{"compound": "Li2SrO2", "space_group": "P-3m1", "method": "r²SCAN", "orientationally averaged electronic relative permittivity εr,∞": 3.176, "isotropically averaged refractive index n(λ → ∞)": 1.782, "ne − no": -0.032}
{"compound": "ordered Sn0.125Si0.875", "space_group": "Amm2", "system": "uniaxial [001] strain of +0.75%", "method": "r²SCAN", "lowest ω_opt(Γ) (< 0 if imaginary) [cm^-1]": 67.75, "average lattice thermal conductivity at 300 K [W/(m·K)]": 50.11, "κl,avg (300 K, no isotope scattering) [W/(m·K)]": 55.63}
{"compound": "ZrSe2I2", "space_group": "C2/m", "system": "biaxially strained by -1% in the (001) plane", "method": "HSE06+D3(BJ)", "lowest ω_opt(Γ) (< 0 if imaginary) [cm^-1]": 51.70}
{"compound": "Cu2Te2S", "space_group": "C2/m", "system": "biaxially strained by +3% in the (001) plane", "method": "HSE03", "calculated band gap [eV]": 0.00}
{"compound": "Cd2SnSe2S2", "space_group": "Fmm2", "method": "GGA-PBEsol", "remark": "doubtful", "orientationally averaged electronic relative permittivity εr,∞": 6.924, "isotropically averaged refractive index n(λ → ∞)": 2.631}
{"compound": "RbFeS2", "space_group": "C2/c", "system": "on the lattice of RbFeSe2", "method": "r2SCAN+rVV10", "largest on-site spin moment [Bohr magnetons]": 3.527}
{"compound": "CaGaAsO", "space_group": "P6_3mc", "method": "GGA-PBEsol", "θD^el [K]": 362.9}
{"compound": "LaNi2P2", "space_group": "I4/mmm", "method": "r²SCAN", "remark": "without LO-TO splitting", "highest Γ-point phonon frequency [cm^-1]": 315}
{"compound": "HfIrGe2", "space_group": "P4/nmm", "method": "PET-OMat-S (machine-learned potential)", "enthalpy of formation [eV atom⁻¹]": -0.52}
{"compound": "Au2InAlS2Se2", "space_group": "C2", "system": "biaxially strained by -2% in the (010) plane", "method": "LMBJ", "calculated smallest direct gap [eV]": 2.545}
{"compound": "HfNb2MoC4", "space_group": "P2/m", "method": "r²SCAN", "mean distance d_avg of the 6 nearest atoms from the Mo site [Å]": 2.239}
{"compound": "Ir3Ni3Ge2Si", "space_group": "P-62m", "method": "GGA-PBEsol", "enthalpy of formation [eV atom⁻¹]": -0.33}
{"compound": "InGaTe2", "space_group": "P3m1", "system": "+2.4% biaxial strain in the (0001) plane, other dimensions held", "method": "PET-OMat-S+D3(BJ) (machine-learned potential)", "remark": "without LO-TO splitting", "highest Γ-point phonon frequency [cm^-1]": 230}
{"compound": "InGa3P3Sb", "space_group": "P3m1", "system": "biaxially strained by +1.6% in the (11-20) plane", "method": "r2SCAN+D3(BJ)-ATM+SOC", "calculated band gap [eV]": 0.00}
{"compound": "HfPtO4", "space_group": "I41md", "method": "SevenNet-l3i5 (machine-learned potential)", "bulk modulus [GPa]": 219}
{"compound": "Li4Mg2Cd2BiSb3", "space_group": "Fmm2", "method": "PET-MAD-S 1.6 (machine-learned potential)", "polycrystalline shear modulus in the Voigt-Reuss-Hill approximation [GPa]": 26.29, "E_VRH [GPa]": 64.36, "largest normal-mode wavenumber at the simulation cell's Brillouin-zone center [cm^-1]": 318.2, "mixing enthalpy with respect to P-4m2 Li2MgCdBi2 and P-4m2 Li2MgCdSb2 [meV per atom]": -0.466, "Poisson's ratio νH in the Hill approximation": 0.224, "polycrystalline longitudinal sound velocity [km s⁻¹]": 3.905}